Computed values

SiMe3(NMe2) adsorbed on Ru(0001), with a quarter layer of O in hcp hollows (2×2) (adsorbed as the whole molecule, 0.99 per square nanometre) was studied in r2SCAN+rVV10, where its surface distortion energy equals 0.11 eV, its E_def(adsorbate) equals 0.20 eV, its interaction energy between the distorted adsorbate and distorted surface equals -1.51 eV and its nonlocal dispersion contribution to the adsorption energy equals -0.75 eV. Within r2SCAN+rVV10, N adatom on clean m-ZrO2(-111) (at an adsorbate coverage of 0.75 per square nanometre) (remark: a bond of the surface opens) is found to have a surface distortion energy of 3.49 eV, an interaction energy between the distorted adsorbate and distorted surface of -5.56 eV, a nonlocal dispersion contribution to the adsorption energy of -0.09 eV, a change in vibrational zero-point energy (ZPE) due to adsorption of 0.11 eV and a highest harmonic wavenumber of the adsorbate of 1318 cm⁻¹. TiI4 adsorbate on the (101) surface of α-cristobalite SiO2 with a single silanol coverage of 4.9 per nm² (adsorbed as the whole molecule, 0.61 per square nanometre) was studied in r2SCAN+rVV10, where its surface distortion energy equals 0.16 eV, its E_def(adsorbate) equals 0.46 eV, its interaction energy between the distorted adsorbate and distorted surface equals -1.35 eV, its nonlocal dispersion contribution to the adsorption energy equals -0.44 eV, its change in vibrational zero-point energy (ZPE) due to adsorption equals 0.01 eV and its highest harmonic wavenumber of the adsorbate equals 309 cm⁻¹. Within r2SCAN+rVV10, Mo(NMe2)4 adsorbed on bare RuO2(110) (coverage 0.85 per nm², intact) (remark: the slab's magnetism is unchecked; the slab's magnetism is probably much exaggerated; at best metastable, as a reacted form is lower in r2SCAN+rVV10) is found to have a surface distortion energy of 0.77 eV, an E_def(adsorbate) of 2.42 eV, an interaction energy between the distorted adsorbate and distorted surface of -7.59 eV and a nonlocal dispersion contribution to the adsorption energy of -1.31 eV. Y(EtCp)3 adsorbed on hydroxylated α-Al2O3(0001), with 15.3 bridging OH per nm² (adsorbed as the whole molecule, 0.73 per square nanometre) was studied in r2SCAN+rVV10, where its surface distortion energy equals 0.02 eV, its E_def(adsorbate) equals 0.13 eV, its interaction energy between the distorted adsorbate and distorted surface equals -1.20 eV and its nonlocal dispersion contribution to the adsorption energy equals -0.79 eV. Within r2SCAN+rVV10, Ru(EtCp)2 adsorbed on diamond(100)-(2×1), with one H on each dimer atom (adsorbed as the whole molecule, 0.99 per square nanometre) is found to have a surface distortion energy of 0.00 eV, an E_def(adsorbate) of 0.01 eV, an interaction energy between the distorted adsorbate and distorted surface of -0.74 eV and a nonlocal dispersion contribution to the adsorption energy of -0.66 eV. atomic H adsorbed on bare tetragonal SrTiO3(001), TiO2-ended (at an adsorbate coverage of 0.83 per square nanometre) was studied in r2SCAN+rVV10 (remark: a self-trapped state could be lower; the gap nearly closes, so it's sensitive to the cell and method; the real surface's reconstruction is left out), where its surface distortion energy equals 1.47 eV, its interaction energy between the distorted adsorbate and distorted surface equals -4.20 eV, its nonlocal dispersion contribution to the adsorption energy equals -0.03 eV, its change in vibrational zero-point energy (ZPE) due to adsorption equals 0.32 eV and its highest harmonic wavenumber of the adsorbate equals 3582 cm⁻¹. Within r2SCAN+rVV10, adsorbed SiF2 on hydroxylated anatase-TiO2(001), 4.7 terminal OH/nm² (adsorbed as the whole molecule, 0.78 per square nanometre) (remark: the gap nearly closes, so it's sensitive to the cell and method; the real surface's reconstruction is left out; a bond of the surface opens) is found to have a surface distortion energy of 5.02 eV, an E_def(adsorbate) of 0.13 eV, an interaction energy between the distorted adsorbate and distorted surface of -7.90 eV, a nonlocal dispersion contribution to the adsorption energy of -0.23 eV, a change in vibrational zero-point energy (ZPE) due to adsorption of 0.12 eV and a highest harmonic wavenumber of the adsorbate of 945 cm⁻¹. SiH3(NiPr2) on unpassivated MgO(100) (adsorbed as the whole molecule, 0.71 per square nanometre) was studied in r2SCAN+rVV10, where its surface distortion energy equals 0.46 eV, its E_def(adsorbate) equals 2.21 eV, its interaction energy between the distorted adsorbate and distorted surface equals -3.75 eV and its nonlocal dispersion contribution to the adsorption energy equals -0.51 eV. SiMe3(OH) adsorbed on Si0.5Ge0.5(100)-(2×1), with one H on each dimer atom (coverage 0.82 per nm², intact) was studied in r2SCAN+rVV10 (remark: one random arrangement of the alloy), where its surface distortion energy equals 0.01 eV, its E_def(adsorbate) equals 0.00 eV, its interaction energy between the distorted adsorbate and distorted surface equals -0.40 eV and its nonlocal dispersion contribution to the adsorption energy equals -0.27 eV. RuCpEt(CO)2 adsorbed on Mo(110), with half a layer of O in threefold hollows (2×1) (coverage 0.89 per nm², intact) was studied in r2SCAN+rVV10, where its surface distortion energy equals 0.87 eV, its E_def(adsorbate) equals 2.60 eV, its interaction energy between the distorted adsorbate and distorted surface equals -4.99 eV and its nonlocal dispersion contribution to the adsorption energy equals -1.03 eV. HNMe2 adsorbed on Si(111), with one H on each top Si atom (adsorbed as the whole molecule, 0.87 per square nanometre) was studied in r2SCAN+rVV10, where its surface distortion energy equals 0.02 eV, its E_def(adsorbate) equals 0.00 eV, its interaction energy between the distorted adsorbate and distorted surface equals -0.29 eV and its nonlocal dispersion contribution to the adsorption energy equals -0.19 eV.